{"compound": "PbFCl-type BaFBr", "method": "PW91", "harmonic average of the effective mass of holes over crystal directions [mₑ]": 1.234}
{"compound": "BiKO2", "space_group": "P4mm", "method": "revPBE+D3(BJ)", "remark": "doubtful", "harmonic average of the effective mass of holes over crystal directions [mₑ]": 1.420}
{"compound": "Mg6S4SeTe", "space_group": "P3m1", "method": "AM05", "harmonic average of the effective mass of holes over crystal directions [mₑ]": 0.459}
{"compound": "cubic perovskite KNiF3", "space_group": "Pm-3m", "system": "-2.4% uniaxial strain along [110]", "method": "PBE+U", "remark": "doubtful", "harmonic average of the effective mass of holes over crystal directions [mₑ]": 6.189}
{"compound": "Mg2ZnO3", "space_group": "P-6m2", "method": "LDA", "harmonic average of the effective mass of holes over crystal directions [mₑ]": 1.629}
{"compound": "Zr2ScNaO6", "space_group": "Amm2", "method": "PBE", "harmonic average of the effective mass of holes over crystal directions [mₑ]": 1.857}
{"compound": "GaAlO3", "space_group": "Cm", "system": "-0.75% biaxial strain in the (100) plane", "method": "PBEsol", "harmonic average of the effective mass of holes over crystal directions [mₑ]": 3.229, "strain energy Es [meV atom⁻¹]": 1.052, "average in-plane normal stress (+ tensile, − compressive) [GPa]": -2.034}
{"compound": "BaB2ZrO6", "space_group": "R-3", "system": "ε_biax = -3% in the (0001) plane, all other strains zero", "method": "PW91", "remark": "doubtful", "harmonic average of the effective mass of holes over crystal directions [mₑ]": 7.672}
{"compound": "ordered AlP0.75As0.25", "space_group": "Amm2", "method": "r²SCAN", "harmonic average of the effective mass of holes over crystal directions [mₑ]": 0.357}
{"compound": "Y2La4O9", "space_group": "R3", "method": "PBE", "harmonic average of the effective mass of holes over crystal directions [mₑ]": 2.478}
{"compound": "SnTiCa2O6", "space_group": "P4mm", "method": "SCAN", "remark": "doubtful", "harmonic average of the effective mass of holes over crystal directions [mₑ]": 1.562}
{"compound": "SnHfCd4O8", "space_group": "P2/m", "system": "ε_biax = -0.5% in the (010) plane", "method": "PBEsol", "remark": "doubtful", "harmonic average of the effective mass of holes over crystal directions [mₑ]": 1.719}